First-principles data

We ran r2SCAN on tetragonal yttrium rhodium zinc germanide YRhZnGe$_{2}$ (I$\bar{4}$m2, tetragonal) and found that its volume per atom is 18 Å3/atom.